Calculations on WMo₂Cr (P4/mmm, tetragonal) with HISS yield an electronic density of states near the Fermi level (within about 0.4 eV) of 0.357 states/eV per atom.
Calculations on V4AlB5 (Amm2) with PBEsol yield an electronic density of states near the Fermi level (within about 0.4 eV) of 0.452 states/eV per atom.
Calculations on the neutral v(Pd) defect in MgPd₂Cu (P4/mmm, tetragonal) (32-atom cell) with PBEsol yield an electronic density of states near the Fermi level (within about 0.4 eV) of 0.289 states/eV per atom.
With MS0, we obtain for the neutral Siᵢ defect in Zr₂PdSi₂ (P4/mbm, tetragonal) (40-atom cell) an electronic density of states near the Fermi level (within about 0.4 eV) of 0.338 states/eV per atom.
Calculations on PtSeTe (P3m1, trigonal) with r2SCAN+SOC yield an electronic density of states near the Fermi level (within about 0.4 eV) of 0.344 states/eV per atom.
With r2SCAN, we obtain for the neutral v(Si) defect (next to 3 Mn, 1 Si and 5 Y) in Y₂MnSi₂ (C2/m, monoclinic) (30-atom cell) an electronic density of states near the Fermi level (within about 0.4 eV) of 0.483 states/eV per atom, a near-EF spin polarization of 5.50 %, a net spin magnetic moment per cell of 0.126 μ_B and a highest spin moment of any atom of 3.873 μ_B.
Calculations on Ge substituting for Sn in MoSn2 (I4/mcm) (1 in 16) with r2SCAN yield an electronic density of states near the Fermi level (within about 0.4 eV) of 0.438 states/eV per atom.
With PBEsol, we obtain for the Hf(La) defect in La₂Pt₃Ga₄Al (P4̄m2, tetragonal) (1 in 8) an electronic density of states near the Fermi level (within about 0.4 eV) of 0.543 states/eV per atom.
Calculations on the Hg(In) defect (site 3 of 3) in Ba₂AuIn₄Ge₃ (P4̄m2, tetragonal) (25% Hg) with HSE06 yield an electronic density of states near the Fermi level (within about 0.4 eV) of 0.339 states/eV per atom.
Calculations on the neutral Pd(Sn) defect in LaPdSn (P31m, trigonal) (27-atom cell) with HSE06 yield an electronic density of states near the Fermi level (within about 0.4 eV) of 0.385 states/eV per atom.
Calculations on BaPtZn₄ (Pmma, orthorhombic) with LDA yield an electronic density of states near the Fermi level (within about 0.4 eV) of 0.454 states/eV per atom.
With TPSS, we obtain for WMo₁₁ (Immm, orthorhombic) an electronic density of states near the Fermi level (within about 0.4 eV) of 0.637 states/eV per atom.
With vdW-DF-cx, we obtain for Pb substituting for Sn in La5Ir2Sn (Fmmm) (1 in 4) an electronic density of states near the Fermi level (within about 0.4 eV) of 0.966 states/eV per atom.
Calculations on IrPt₆Ag (P4/mmm, tetragonal) with PBEsol yield an electronic density of states near the Fermi level (within about 0.4 eV) of 1.281 states/eV per atom.
With r2SCAN, we obtain for a neutral S vacancy (site 2 of 2) in La4GeAsS2 (P2/m) (32-atom cell) an electronic density of states near the Fermi level (within about 0.4 eV) of 0.378 states/eV per atom.
With r2SCAN, we obtain for Sr₂CoO₂Cl₂ (I4/mmm, tetragonal) (remark: doubtful: two programs disagree under PBEsol) an electronic density of states near the Fermi level (within about 0.4 eV) of 0.099 states/eV per atom.
With HSEsol, we obtain for Ni substituting for Au (site 2 of 3) in Y2Au4ZnGa3 (C222) (1 in 12) an electronic density of states near the Fermi level (within about 0.4 eV) of 0.391 states/eV per atom.
Calculations on a neutral F vacancy in Rb2NaVF6 (Fm-3m) (30-atom cell) with r2SCAN yield an electronic density of states near the Fermi level (within about 0.4 eV) of 0.343 states/eV per atom, a near-EF spin polarization of 100 %, a net spin magnetic moment per cell of 7 μ_B and a highest spin moment of any atom of 2.275 μ_B.
With PBEsol, we obtain for Pd₂Ge₃ (Pnma, orthorhombic) an electronic density of states near the Fermi level (within about 0.4 eV) of 0.243 states/eV per atom.
With PBEsol, we obtain for CaGeN (P4/nmm, tetragonal) an electronic density of states near the Fermi level (within about 0.4 eV) of 0.169 states/eV per atom.
Calculations on Hf substituting for Nb in TiTa6Nb2 (P-3m1) (1 in 8) with MS-B86bl yield an electronic density of states near the Fermi level (within about 0.4 eV) of 1.385 states/eV per atom.
Calculations on MgIn₇La₄Pt₂Li₂ (P1, triclinic) with r2SCAN yield an electronic density of states near the Fermi level (within about 0.4 eV) of 0.597 states/eV per atom.
Calculations on CaMgYZn (F4̄3m, cubic) with HSE06 yield an electronic density of states near the Fermi level (within about 0.4 eV) of 0.566 states/eV per atom.
With PBEsol, we obtain for Ag2In6Sn (Cm) an electronic density of states near the Fermi level (within about 0.4 eV) of 0.410 states/eV per atom.